At the transition-state theory on r²SCAN+rVV10 level, bis(ethylcyclopentadienyl)ruthenium adsorbed on a full inhibitor layer of 1,3-dimethylimidazol-2-ylidene (bound by IMe + H* → C5H9N2*; 0.7 per nm²) on OH-terminated amorphous SiO2 (4.1 OH nm⁻²) (1.45 nm² supercell, gas pressure 10 Pa) (remark: not checked against measurements; one patch of a glass that a learned potential made; the slab has a lower form; with estimated vibrations) shows a lg θ_eq for molecular adsorption at 250 °C, with no reactions considered of -4.4.